DFT results

SevenNet-l3i5 (machine-learned potential) gives the magnesium zinc oxide MgZn2O3 in I-4m2 a formation enthalpy of -1.83 eV atom⁻¹.
WC predicts that LaAgF4 in P4/mmm has a formation enthalpy of -2.99 eV atom⁻¹.
PET-OMat-S (machine-learned potential) gives the strontium bismuth iodide Sr2BiI in R-3m a formation enthalpy of -1.27 eV atom⁻¹.
RPA@r²SCAN predicts that intermetallic VW in Pm-3m has a formation enthalpy of -0.03 eV atom⁻¹.
SevenNet-0 (machine-learned potential) predicts that intermetallic TaRuCu4 in F-43m has a formation enthalpy of 0.04 eV atom⁻¹.
rVV10 gives C2H10N2Se5 in P2_12_12 a formation enthalpy of -0.03 eV atom⁻¹.
MS0 predicts that ordered NaBr0.5I0.5 in Imma has a formation enthalpy of -1.61 eV atom⁻¹.
DFT-LDA gives the gold titanium fluoride Au2TiF6 in P-31m a formation enthalpy of -2.23 eV atom⁻¹.
SCAN gives the potassium lithium hafnium selenide K2Li2HfSe4 in C2/m a formation enthalpy of -1.49 eV atom⁻¹.
HSE gives intermetallic TaIr2 in Fd-3m a formation enthalpy of -0.29 eV atom⁻¹.
DFT-LDA predicts that ordered Cd0.8Zn0.2Se in I-4 (remark: doubtful: it includes the strain energy of another functional's geometry) has a formation enthalpy of -0.54 eV atom⁻¹.
PET-OMat-S (machine-learned potential) gives HgSnSTe in I-4m2 a formation enthalpy of -0.14 eV atom⁻¹.